Simulation summary

formula, space group, theory, absorption of a small sphere in water (400 to 700 nm) [μm²/μm³], absorption of a small sphere in water (700 to 1350 nm) [μm²/μm³]
TaNi4Pt, F-43m, r2SCAN, 11, 3.4